First-principles data

Crystal, Symmetry, System, Method, Remark, Result
InAg3, P63/mmc, "(10-10) face, 10.2-Å-thick slab", LDA, doubtful, density of states N(E) averaged over approximately EF ± 0.2 eV 0.321 states/eV per atom
CuPd2Mg, P4/mmm, -, HSE06, -, density of states N(E) averaged over approximately EF ± 0.4 eV 0.187 states/eV per atom
Ti3Cr3CN5, P3m1, "neutral Cr vacancy (site 3 of 3), 48-atom cell, from the pure elements", r2SCAN+rVV10, not the ground state, formation enthalpy 2.70 eV
LuSBr, Pmmn, "neutral hydrogen interstitial defect (H_i), 24-atom simulation cell, with respect to the elemental phases", r2SCAN+D3(BJ), -, formation enthalpy 2.19 eV
InIr2Zr, P4/mmm, "tantalum replacing zirconium (Ta_Zr), substituted fraction x = 1/8", BEEF-vdW, doubtful: it includes the strain energy of another functional's geometry, substitution energy E_sub 1.44 eV
HfSe5, Cmcm, -, rVV10, -, cell volume per atom 26.9 Å^3/atom
Rh2AsBi, P21/c, "(100) face, 7.6-Å-thick slab", r2SCAN+SOC, -, density of states N(E) averaged over approximately EF ± 0.2 eV 0.612 states/eV per atom
BaNiO3, P63mc, "Ca substituting for Ba, 1 in 6", vdW-DF-cx, doubtful: it includes the strain energy of another functional's geometry, substitution energy E_sub 0.89 eV
ZrHf3MgN5, Cm, -, MACE-MPA-0 (machine-learned potential), -, transverse acoustic velocity vT in polycrystalline form 3.601 km/s; Debye temperature from elastic wave velocities 527.8 K
AuSc3O6, P-1, "neutral oxygen monovacancy (V_O) (next to 4 Sc), 30-site supercell", HSE06, -, mean outward displacement of first-shell atoms from the defect site 0.255 Å; maximum host-atom displacement 0.946 Å
In2CdSe4, Fmm2, "lead replacing indium (Pb_In) (site 2 of 2), substituted fraction x = 1/8", r2SCAN, -, a-axis length 8.311 Å; b-axis lattice constant 8.317 Å; lattice parameter c 24.06 Å; mean distance between the dopant and its 4 nearest neighbours 2.793 Å; lattice volume change on a per-atom basis 1.556 %
Hf3ZrBi2P2, P3m1, "Sb substituting for Bi (next to 6 Hf), 12.5% Sb", MGGAC, -, density of states N(E) averaged over approximately EF ± 0.4 eV 0.283 states/eV per atom